Computed values

r²SCAN molecular dynamics gives a struck O lattice atom in alumina (α-Al2O3 structure type, 4 coordinating Al atoms, supercell of 190 atoms at 0 K, momentum imparted along [-0.2 -0.8 1 -0.17], 61° from the vector to a coordinating atom, Al atom 3.1 Å ahead lying 0.9 Å off the recoil line) a maximum excursion d_max of the primary knock-on atom (PKA) following a recoil of 11.9 eV of 1.42 Å, a maximum excursion d_max of the primary knock-on atom (PKA) following a recoil of 14.3 eV of 1.56 Å, a maximum excursion d_max of the primary knock-on atom (PKA) following a recoil of 17.2 eV of 1.72 Å, a maximum excursion d_max of the primary knock-on atom (PKA) following a recoil of 20.6 eV of 1.92 Å, a maximum excursion d_max of the primary knock-on atom (PKA) following a recoil of 22.6 eV of 2.10 Å and a maximum excursion d_max of the primary knock-on atom (PKA) following a recoil of 24.8 eV of 2.69 Å.